Formula, System, Functional, Remark, Quadrupole coupling constant C_Q of ¹¹⁵In [MHz], EFG asymmetry parameter η
amorphous InGaZnO4 of low density (4.75 g/cm³), "In atom (with a share of the trapped electrons; neighbours O at 2.03, 2.11 and 2.18 Å; nearest metal In at 2.72 Å; 3.72 Å from the defect) at interstitial H (charge -1; as a hydroxyl; nearest metals Zn at 2.6 Å, Zn at 2.6 Å, In at 2.7 Å, Ga at 2.8 Å and Ga at 3.1 Å)", LAK on r²SCAN geometries, "such values missed their lab check, which had only other elements; a learned potential made the glass; metals trap two of the electrons, and in HSE06 such forms are almost never as stable as charge +1", -335, 0.21